First-principles data

r2SCAN gives ZnSO4·H2O [C2/c] a net magnetic moment of 0.00 μB per atom.